Computed values

When a thin film exposing the (10-10) face of TiS (roughly 8 Å in thickness, outermost S sites occupied by O) is calculated with PBE, the density of states within about 0.2 eV of the Fermi level is 1.052 states/eV per atom. We ran PBEsol on S substituting for Cl in a sheet of Ge4P2BrCl (1 in 4) and found that its computed widest gap near the Fermi level is 1.074 eV and its computed gap between filled and empty levels is 0.000 eV. When a neutral Al vacancy (site 2 of 2) in InAl2P3 in P3m1 (24-atom cell) is calculated with HSE06 (remark: doubtful: the moment doesn't fit the electron count, so bands are partly filled on this k-mesh), the computed widest gap near the Fermi level is 1.074 eV, the computed gap between filled and empty levels is 0.000 eV, the net spin moment of the cell is 1.501 μB and the largest spin moment on one atom is 0.219 μB. When a lead substitutional on sodium in eitelite Na2MgC2O6 (1-in-8 replacement) is calculated with vdW-DF-C09, the net spin moment of the cell is 1 μB and the largest spin moment on one atom is 0.350 μB. When the (11-20) RuPt surface in #187 (9.6 Å thin film) is calculated with r2SCAN, the mean distance to the nearest neighbour is 2.598 Å, the distance between the film's outermost nuclei is 8.143 Å and the shortest distance between two atoms is 2.486 Å. We ran PBEsol on the (010) Ta2NbN3 surface in #38 (4.4 Å thin film) and found that its density of states within about 0.2 eV of the Fermi level is 0.968 states/eV per atom. When In2CO in #156 is calculated with MACE-MPA-0 (machine-learned potential), the formation energy is -0.2 eV/atom. We ran PBEsol on the (110) Fe2CoNi surface in #123 (8.1 Å thin film) (remark: doubtful: the cells may differ in a second way, such as a distortion that only some of them made, so their differences needn't come from the stated change) and found that its surface energy is 2.2 J/m2.